Calculated properties

Q: What does r²SCAN+rVV10 give for monoclinic InMnI3 (C2/m) (remark: doubtful)?
A: The electron band mass is 2.39 m_e.

Q: What does GGA-PBEsol give for O3-type NaCoO2 (-1% uniaxial strain along [1-100]) (remark: doubtful)?
A: The electron band mass is 1.05 m_e.

Q: What does GGA-PBEsol give for rhombohedral K2CdSnI6 (R3) (-1% biaxial strain in the (0001) plane)?
A: The electron band mass is 0.35 m_e.

Q: What does MS1 give for monoclinic B2S2O9 (C2) (at 6 GPa)?
A: The electron band mass is 0.63 m_e.